First-principles data

At the r²SCAN level, Si segregated at the Σ5 (310)[001] symmetric tilt grain boundary in bcc Ta (Ta substitutional site, 1.0 Å off the boundary plane, 1 solute/1.04 nm²) (remark: this method missed its lab check) shows a segregation energy relative to a substitutional site in bulk Ta (negative = favorable segregation) of -0.62 eV.